Calculated properties

r²SCAN predicts that strontium gold oxide (SrAu2O2) in I41/amd has a density of 9.73 g/cm³, an energy above competing phases of 158 meV/atom and a cohesive energy of 4.10 eV/atom.
r²SCAN predicts that Al2GeSiAs2O12 in Cmm2 has a density of 5.22 g/cm³, an energy above competing phases of 35 meV/atom and a cohesive energy of 5.31 eV/atom.
optB86b-vdW gives CsTiTa4Ru4Rh2Sb6 in P-3m1 a magnetic moment of 0.0 μB per atom.
r2SCANh predicts that Ca15Sc(BO3)(SeO3)15 in P1 has a calculated band gap of 5.4 eV.